DFT results

Task: estimate the rigid-ion Morse (force field) result for monoclinic Mg5ZnO6 (C2/m, No. 12) (biaxially strained by -1.5% in the (010) plane).
Answer: atomic volume 9.3 Å3/atom